Formula & Symmetry & Case & Method & Remark & Result \\
\hline
Cs3InF4 & R3m & - & DFT-HSE06 & - & density ρ 4.473 g/cm3; mean nearest-neighbour distance 2.612 angstrom; cell length a 8.547 angstrom; lattice parameter c 10.38 angstrom; In-site bond length averaged over the 3 nearest neighbours 2.214 angstrom \\
MgMn5Te6 & P3m1 & - & SevenNet-0 (machine-learned potential) & - & atomic volume 32.7 Å^3/atom \\
CS2 & P42/mnm & at 4 GPa & rVV10 & - & elastic stiffness constant C11 31.30 GPa; elastic stiffness constant C12 32.19 GPa; elastic stiffness constant C13 23.76 GPa; elastic stiffness constant C33 41.67 GPa; elastic stiffness constant C44 9.88 GPa \\
Ta2Nb3 & I4/mmm & on the lattice of Ta2Mo3 & DFT-r2SCAN & - & incompressibility 256 GPa \\
Ti6O & P-31m & - & WC & - & electronic density of states near the Fermi level (within about 0.2 eV) 0.777 states/eV per atom \\
AgCu4PdSn2 & Pmm2 & - & DFT-r2SCAN & - & density ρ 9.637 g/cm3; mean nearest-neighbour distance 2.699 angstrom; cell length a 4.437 angstrom; b 5.688 angstrom; lattice parameter c 4.820 angstrom; Pd-site bond length averaged over the 12 nearest neighbours 2.772 angstrom \\
HfLi4Zn & F-43m & - & PET-OMat-S (machine-learned potential) & - & wavenumber of the lowest-lying optical phonon at the Brillouin zone centre (negative if imaginary) 80.51 cm^-1 \\
Zn2Sn2BiAsSb2 & P1 & uniaxially strained by -2.4% along [001] & SevenNet-l3i5 (machine-learned potential) & - & E_strain 1.964 meV/atom; uniaxial tensile stress (negative in compression) -0.807 GPa \\
LiTaO2 & P63/mmc & - & SevenNet-0+D3(BJ) (machine-learned potential) & - & elastic stiffness constant C44 36.89 GPa; polycrystalline Poisson's ratio ν (Hill average) 0.364; isotropic aggregate VP 5.117 km/s; polycrystalline shear wave velocity 2.368 km/s; θD from the mean sound velocity 375.6 K \\
BaSe2O & P-421m & - & DFT-r2SCAN & - & E_form -1.18 eV atom⁻¹ \\
ScNbO4 & P-4m2 & - & DFT-HSE06 & - & atomic volume 10.5 Å^3/atom \\
BaCa2ZnSi2O8 & P-3m1 & - & HSE06+BSE & - & n_BSE(589 nm) 1.894 \\
Pt3S4 & C2/m & - & DFT-HSE06 & doubtful: it includes the strain energy of another functional's geometry & E_form -0.18 eV atom⁻¹ \\
PdNi2CoIn2 & Cmmm & - & DFT-PBEsol & - & electronic density of states near the Fermi level (within about 0.2 eV) 1.029 states/eV per atom; spin polarization near EF -51.08 %; maximum site-projected spin moment 2.055 Bohr magnetons \\
K2Pd2CoS4 & Fmmm & AFM stacking of FM (001) layers & DFT-PBEsol & - & net spin moment 0.00 μB/atom \\
1T-Gd2CCl2 & P-3m1 & - & LDA+U & doubtful: the gap is so narrow that the bands may be inverted & harmonic average of the effective mass of holes over crystal directions 0.875 m0 \\
VBSe & R-3m & - & HSEsol & - & electronic density of states near the Fermi level (within about 0.2 eV) 0.204 states/eV per atom \\
Ta2W5 & R-3m & - & EAM (force field) & - & incompressibility 269 GPa \\
Ag5In3 & C2/m & - & DFT-r2SCAN & doubtful: the cells may differ in a second way, such as a distortion that only some of them made, so their differences needn't come from the stated change & electronic density of states near the Fermi level (within about 0.2 eV) 0.279 states/eV per atom \\
C2CuN2Se2 & C2/m & at 2 GPa & rVV10 & doubtful & electronic density of states near the Fermi level (within about 0.2 eV) 0.351 states/eV per atom; maximum site-projected spin moment 0.000 Bohr magnetons \\
Mn3B4 & Immm & - & PBEsol+DMFT & - & largest paramagnetic-state d-shell local moment at long times 1.522 Bohr magnetons; largest instantaneous d-shell moment m_inst 2.368 Bohr magnetons; QP mass enhancement 3.970 \\
Ta3Pd & Cmmm & at 8 GPa & DFT-HSE06 & - & incompressibility 240 GPa \\
MgCd2HgSe4 & P3m1 & - & DFT-PBEsol & - & elastic stiffness constant C33 78.33 GPa; elastic stiffness constant C44 12.25 GPa; polycrystalline Poisson's ratio ν (Hill average) 0.370; isotropic aggregate VP 3.499 km/s; polycrystalline shear wave velocity 1.589 km/s; θD from the mean sound velocity 175.8 K \\
Au7Pd2In2 & C2/m & - & DFT-r2SCAN & - & Pd-site bond length averaged over the 11 nearest neighbours 2.989 angstrom \\